* CaCo2SiPb (I4mm): BEEF-vdW calculated VBM–CBM gap 0.00 eV
* PdBaGe₃ (I4mm), under 0.5 GPa: r2SCAN DOS near EF (about ±0.2 eV) 0.381 states/eV per atom
* Al₆P₅Sb (P3m1): PET-OMat-S (machine-learned potential) C44 35.09 GPa, Poisson's ratio (Voigt–Reuss–Hill average) 0.269, calculated Vickers hardness (empirical relation) 6.055 GPa, longitudinal sound speed in the polycrystalline material 6.809 km s⁻¹, S-wave velocity of the polycrystalline material 3.829 km s⁻¹, Debye temperature (elastic) 451.4 K
* Zn₃MgSe₃Te (P3m1): WC atomic volume 24.6 Å3/atom
* Ni₅Mo (Cmmm): vdW-DF-C09 (remark: doubtful: it includes the strain energy of another functional's geometry) formation enthalpy -0.06 eV atom⁻¹
* TaLi₃Se₃S (Cm): r2SCAN atomic volume 24.3 Å3/atom
* YCd2BiO6 (R3): HISS Debye temperature (elastic) 417.1 K
* ZrLaSi (P4/nmm): optB86b-vdW atomic volume 24.4 Å3/atom